Simulation summary

With r2SCAN meta-GGA, we obtain for PtRuTe<sub>4</sub> in P2/m a volume of 24.6 Å³/atom.
Calculations on LuCrSe<sub>3</sub> in Cmcm with r2SCAN meta-GGA yield a highest magnetic moment on any atom of 2.90 μB, a J<sub>s</sub> of 0.33 T and an energy advantage of parallel spin alignment over the best alternative arrangement of 7 meV per magnetic atom.
With r2SCAN+U+rVV10, we obtain for LiFeSiO<sub>4</sub> in Pc a formation energy per atom of -2.39 eV per atom.
With r2SCAN+rVV10, we obtain for RuPS in P21/c a formation energy per atom of -0.71 eV per atom.